{"formula": "w-aluminum nitride", "case": "vacancy-B pair (Va_N–B_Al), charge state +3, Cs symmetry", "xc": "HSE06 at r2SCAN's lattice", "mean B–N distance (defect B to 3 N neighbours) [Å]": 1.523}